When NaMnO2 (P-1) (at 4.5 GPa) is calculated with DFT (PBE), the lattice constant a is 2.844 Å, the unit cell dimension b is 3.171 Å, the lattice parameter c is 5.496 Å, the D_calc is 4.281 g/cm3 and the mean nearest-neighbour distance is 2.020 Å. When NaMnO2 (β, Pmmn) at ambient pressure is measured, the density is 4.2 g/cm³.